Computed values

crystal	case	theory	remark	result
Zr silicate Zr-O scission by HF2⁻ (ZrF3-OSi(OH)3 cluster, aqueous phase)	explicit solvation by 3 extra H2O, etchant conc. 1 M, alternate mechanism to the lowest found, via initial addition of the new ligand to the metal	LC-ωPBE-D3(BJ)/SMD//B3LYP-D4	this method missed its lab check; the metal has fewer neighbors than in many solids, so may react far more easily than its film; the metal may hold too few waters; ωB97M-V's barriers on metals are below measured ones; forms with a further bridge, which can be much lower, were left out	Gibbs energy barrier at 25 °C (largest rise from the reactants or any minimum reached first) 40.0 kJ/mol
amorphous In-Ga-Zn oxide (In:Ga:Zn = 1:3:2)	Ga atom (bonded to 4 O and 1 H; to 4 O without the defect; 1.92 Å from the defect) at interstitial H (charge -1; as H on metal; nearest metals Zn at 1.6 Å, Ga at 1.9 Å, Ga at 2.7 Å, Zn at 2.7 Å and Zn at 3.6 Å)	HSE06 on r²SCAN geometries	such values missed their lab check; a learned potential made the glass; usually not the lowest form at this charge	quadrupole coupling C_Q of ⁷¹Ga -28.9 MHz
NH2NH adsorbed on Mo(110) precovered with 2.3 acac per nm²	1.75 nm² cell, acac: acetylacetonate	RPBE//rev-vdW-DF2	the same calculation in rev-vdW-DF2 missed its lab check on clean surfaces; the layer has a lower arrangement that the search missed	formation energy (against NH3(g) and H2(g)) 1.18 eV
gaseous SeMe(NHtBu)	name: (tert-butylamido)(methyl)selenium	ωB97M-V without VV10//ωB97X-D3(BJ)	not checked against measurements	mean static electronic polarizability 15.2 Å³
AlN	Ga–vacancy defect pair (Ga_Al–Vac_N), spin-polarized, total moment 0 μB at charge state +3 and 1 μB at charge state +2	r²SCAN + one-dimensional multiphonon theory with HSE06 coupling	other routes probably dominate; the repulsion is overstated; such values missed their lab check badly, and real capture can be far faster	direct multiphonon capture cross-section at 300 K (hole capture at charge +2) 1.3e-24 cm²
w-AlN with 12.5% of the cation sites occupied by Mg and 12.5% by Hf (dopants in every other c-plane only)	zero stress, Al36Mg6Hf6N48 supercell, lowest-energy unconstrained polarization switching path found for 48 formula units	HSE06 on r²SCAN+rVV10 geometries	-	calculated band gap (at the transition state) 3.70 eV
Y adatom on Ru(0001)	-	transition-state theory on r²SCAN+rVV10	this method missed its lab check on barriers; the program warned about an electronic state	rate per path of hopping in the easiest direction (25 °C) 8.2e+08 s⁻¹; rate per path of hopping in the easiest direction (100 °C) 3.9e+09 s⁻¹; rate per path of hopping in the easiest direction (250 °C) 2.3e+10 s⁻¹; rate per path of hopping in the easiest direction (400 °C) 6.1e+10 s⁻¹
cleavage of the SiF2-Si back bond (the Si-Si bond) by water with H3PO4 as helper on an edge of a ten-atom Si cluster capped with H, representing a Si(100) face, in aqueous solution	3 additional explicit H₂O, etchant at 1 mol L⁻¹, associative reaction path	ωB97M-V/SMD//B3LYP-D4	this method missed its lab check	electronic energy of the reactant complex relative to the separated reactants -38.7 kJ/mol; electronic energy of the first transition state relative to the separated reactants (Si-O forms and 2 H transfers) 8.3 kJ/mol; electronic energy of the intermediate relative to the separated reactants (adduct) -29.1 kJ/mol; electronic energy of the second transition state relative to the separated reactants (Si-Si breaks and 2 H transfers) 15.8 kJ/mol; electronic energy of the product complex relative to the separated reactants -125.8 kJ/mol